formula, system, theory, remark, minimum pseudocubic lattice parameter [Å], intermediate pseudocubic lattice parameter [Å], longest pseudocubic lattice parameter [Å]
antipolar o-Hf0.5Zr0.5O2 (Pbca) with 12.5% of cation sites occupied by Y and 12.5% by Nb, "stress-free, Hf12Zr12Y4Nb4O64 SQS supercell, one configuration", DFT (LDA), not checked against measurements, 4.983, 5.036, 5.201
tetragonal (P42/nmc) Hf0.5Zr0.5O2 with In on 6.25% of the cation sites and Ta on 6.25% of the cation sites, "stress-free, one quasi-random Hf14Zr14In2Ta2O64 cell", DFT-PBEsol, not checked against measurements, 5.060, 5.065, 5.195
tetragonal (P42/nmc) ZrO2 with uncompensated vacancies on 4.69% of the O sites, "stress-free, Zr32O61 cell", r2SCAN+rVV10, not checked against measurements, 5.073, 5.074, 5.183
t-phase Hf0.5Zr0.5O2 (P42/nmc) with 6.25% Ga (cation-site basis) and 1.56% compensating O vacancies (O-site basis), "Hf15Zr15Ga2O63 SQS supercell, one configuration, matched to the polar phase's (001) plane at -1% biaxial strain, own lowest-energy orientation", DFT-r2SCAN, not checked against measurements; the tetragonal cell has distorted in this method, 4.988, 5.105, 5.211
"Pca2₁ ZrO2 with 3.12% Ba on cation sites, compensated by vacancies on 1.56% of O sites", "Zr31BaO63 SQS supercell, one configuration, matched to the polar phase's (111) plane at +1% biaxial strain, own lowest-energy orientation", r2SCAN+rVV10, not checked against measurements, 5.083, 5.124, 5.315
"antipolar orthorhombic (Pbca) Hf0.5Zr0.5O2 with Y on 6.25% of the cation sites, compensating vacancies on 1.56% of the O sites and uncompensated vacancies on 1.56% of the O sites", "stress-free, one quasi-random Hf15Zr15Y2O62 cell", r2SCAN+rVV10, not checked against measurements, 5.029, 5.081, 5.251
"indium- and tantalum-codoped HfO2, space group Pbcn (No. 60), cation-site fractions 3.12% In and 3.12% Ta", "stress-free, Hf30InTaO64 SQS supercell, one configuration", DFT-PBEsol, not checked against measurements, 4.901, 5.200, 5.720
"tetragonal (P42/nmc) HfO2 with Ce on 6.25% of the cation sites, the dopants occupying adjacent cation planes in turn, normal to the c axis of the polar phase", "Hf30Ce2O64 supercell, cell shape and volume relaxed to zero stress", DFT-r2SCAN, -, 5.083, 5.084, 5.220
"tetragonal P42/nmc HfO2 with Lu and Nb substituting 6.25% and 6.25% of the cations, respectively", "stress-free, Hf28Lu2Nb2O64 SQS supercell, one configuration", DFT-r2SCAN, not checked against measurements, 5.074, 5.083, 5.207
"calcium-doped Hf0.5Zr0.5O2, antipolar orthorhombic phase (Pbca), 3.12% of cation sites doped, 1.56% of oxygen sites vacant as compensation", "stress-free, Zr16Hf15CaO63 SQS supercell, one configuration", DFT-r2SCAN, not checked against measurements, 5.031, 5.103, 5.256
"gadolinium-doped ZrO2, antipolar orthorhombic phase (Pbca), 6.25% of cation sites doped, 1.56% of oxygen sites vacant as compensation", "Zr30Gd2O63 SQS supercell, one configuration, matched to the polar phase's (111) plane at +1% biaxial strain, own lowest-energy orientation", DFT-r2SCAN, not checked against measurements, 5.096, 5.152, 5.303
"Pca2₁ Hf0.5Zr0.5O2 with 6.25% La on cation sites, compensated by vacancies on 1.56% of O sites", "Hf15Zr15La2O63 SQS supercell, one configuration, matched to the polar phase's (111) plane at -3% biaxial strain, own lowest-energy orientation", DFT-r2SCAN, not checked against measurements, 5.054, 5.095, 5.232
"HfO2, o-phase, Pbca, antipolar", "epitaxial constraint: polar phase (011), biaxial strain -2%, orientation chosen by lowest energy for this phase", DFT-r2SCAN, not checked against measurements, 5.007, 5.051, 5.142
"O-deficient, Ca-doped monoclinic Hf0.5Zr0.5O2 (P21/c), 6.25% of cation sites holding Ca and 3.12% of O sites empty for charge neutrality", "Hf15Zr15Ca2O62 SQS supercell, one configuration, matched to the polar phase's (001) plane at -2% biaxial strain, own lowest-energy orientation", DFT-PBEsol, not checked against measurements, 4.939, 5.144, 5.376
antipolar Pbca Hf0.5Zr0.5O2 co-doped with 6.25% Gd and 6.25% Ga on the cation sublattice and charge-compensated by 3.12% vacancies on the O sublattice, "stress-free, Hf14Zr14Gd2Ga2O62 SQS supercell, one configuration", r2SCAN+rVV10, not checked against measurements, 5.034, 5.096, 5.237
t-phase ZrO2 (P42/nmc) with 6.25% Al (cation-site basis) and 1.56% compensating O vacancies (O-site basis), "Zr30Al2O63 SQS supercell, one configuration, matched to the polar phase's (001) plane at -1% biaxial strain, own lowest-energy orientation", DFT-r2SCAN, not checked against measurements, 5.004, 5.100, 5.223
t-phase Hf0.5Zr0.5O2 (P42/nmc) with 6.25% Co (cation-site basis) and 3.12% compensating O vacancies (O-site basis), "stress-free, Hf15Zr15Co2O62 SQS supercell, one configuration", DFT (LDA), not checked against measurements, 5.015, 5.020, 5.083
"O-deficient, Y-doped monoclinic HfO2 (P21/c), 12.5% of cation sites holding Y and 3.12% of O sites empty for charge neutrality", "Hf28Y4O62 SQS supercell, one configuration, matched to the polar phase's (001) plane at 0% biaxial strain, own lowest-energy orientation", DFT (LDA), not checked against measurements, 5.016, 5.188, 5.251
tetragonal (P42/nmc) ZrO2 with La on 12.5% of the cation sites and compensating vacancies on 3.12% of the O sites, "clamped to the polar phase's (111) plane at 0% biaxial strain, in its own lowest orientation, one quasi-random Zr28La4O62 cell", r2SCAN+rVV10, "not checked against measurements; the tetragonal cell is distorted, and is tetragonal only on average", 5.164, 5.165, 5.230
"tetragonal (P42/nmc) HfO2 with Gd on 12.5% of the cation sites, Ce on 6.25% of the cation sites and compensating vacancies on 3.12% of the O sites", "stress-free, one quasi-random Hf26Gd4Ce2O62 cell", DFT-HSE06, "not checked against measurements; the tetragonal cell is distorted, and is tetragonal only on average", 5.130, 5.143, 5.229
"yttrium and cerium co-doped monoclinic ZrO2 (P21/c) on 12.5% and 6.25% of cation sites respectively, with 3.12% of O sites vacant for charge compensation", "stress-free, Zr26Y4Ce2O62 SQS supercell, one configuration", DFT-r2SCAN, -, 5.234, 5.241, 5.398
"Pca2₁ Hf0.5Zr0.5O2 with 3.12% Ca on cation sites, compensated by vacancies on 1.56% of O sites", "Zr16Hf15CaO63 SQS supercell, one configuration, matched to the polar phase's (001) plane at +3% biaxial strain, own lowest-energy orientation", DFT-PBEsol, not checked against measurements, 4.949, 5.190, 5.402
monoclinic (P21/c) ZrO2 with S on 3.12% of the anion sites, "Zr32O62S2 supercell, cell shape and volume relaxed to zero stress", DFT-HSE06, not checked against measurements, 5.164, 5.263, 5.273
t-phase Hf0.75Zr0.25O2 (P42/nmc) with 12.5% Al (cation-site basis) and 3.12% compensating O vacancies (O-site basis), "stress-free, Hf21Zr7Al4O62 SQS supercell, one configuration", DFT-PBEsol, "not checked against measurements; the tetragonal cell is distorted, and is tetragonal only on average", 5.035, 5.041, 5.157